DFT results

At the DFT (r2SCAN) level, Sr<sub>14</sub>Al<sub>8</sub>Ge<sub>3</sub> (No. 148) shows a formation energy per atom of -0.41 eV atom⁻¹.
At the r2SCAN+rVV10 level, Li<sub>2</sub>HfTeO<sub>6</sub> (No. 146) shows a formation energy per atom of -2.38 eV atom⁻¹.
According to DFT-PBE, CsRbGa2S4 (C2) has a formation energy per atom of -1.05 eV atom⁻¹.
At the HSEsol level, MoSCl (No. 216) shows a formation energy per atom of -1.07 eV atom⁻¹.
At the r2SCAN+rVV10 level, Be<sub>5</sub>Se<sub>4</sub>I<sub>2</sub> (No. 115) shows a formation energy per atom of -0.84 eV atom⁻¹.
According to DFT (r2SCAN), Li<sub>2</sub>MnOS (No. 51) has a formation energy per atom of -1.66 eV atom⁻¹.
At the DFT (r2SCAN) level, TlAsF<sub>6</sub> (No. 166) shows a formation energy per atom of -2.33 eV atom⁻¹.
According to HSEsol, Au<sub>2</sub>S (No. 224) has a formation energy per atom of -0.07 eV atom⁻¹.
At the r2SCAN+rVV10 level, K<sub>2</sub>AgVSe<sub>4</sub> (No. 70) shows a formation energy per atom of -0.82 eV atom⁻¹.
At the hybrid DFT (HSE06) level, Na<sub>2</sub>PtF<sub>4</sub> (No. 123) shows a formation energy per atom of -2.11 eV atom⁻¹.
At the DFT (r2SCAN) level, Ti<sub>2</sub>Ta<sub>3</sub>Ir<sub>3</sub> (No. 193) shows a formation energy per atom of -0.64 eV atom⁻¹.
According to DFT (r2SCAN), SrMg<sub>2</sub>CrN<sub>4</sub> (No. 121) has a formation energy per atom of -0.88 eV atom⁻¹.
At the vdW-DF3-opt2 level, barium platinate (BaPtO₃) (Pm3̄m) shows a formation energy per atom of -1.54 eV atom⁻¹.
At the DFT (r2SCAN) level, FeTlO₂ (R3̄c) shows a formation energy per atom of -1.35 eV atom⁻¹.
At the r2SCAN+rVV10 level, Ta<sub>3</sub>NbB<sub>4</sub>S<sub>2</sub> (No. 156) shows a formation energy per atom of -0.92 eV atom⁻¹.
According to r2SCAN+rVV10, GdYI5Br (P1) has a formation energy per atom of -1.62 eV atom⁻¹.